DFT results

Calculations on Ru2GaGe (P4/mmm) with r2SCAN yield a mean Bader charge (Ru) of -0.49 e, a mean Bader charge (Ga) of 0.62 e and a mean Bader charge (Ge) of 0.35 e. Calculations on Sc6GaBi2 (P-62m) with r2SCAN yield a mean Bader charge (Sc) of 1.22 e, a mean Bader charge (Ga) of -2.93 e and a mean Bader charge (Bi) of -2.20 e. With r²SCAN+rVV10, we obtain for Cs3Sb2Br6Cl3 (P-3m1) a mean Bader charge (Cs) of 0.87 e, a mean Bader charge (Sb) of 1.49 e, a mean Bader charge (Br) of -0.58 e and a mean Bader charge (Cl) of -0.71 e. With r²SCAN+rVV10, we obtain for C10H6ClNO2 (P21/c) a mean Bader charge (C) of 0.21 e, a mean Bader charge (H) of 0.10 e, a mean Bader charge (O) of -0.96 e, a mean Bader charge (N) of -0.56 e and a mean Bader charge (Cl) of -0.24 e.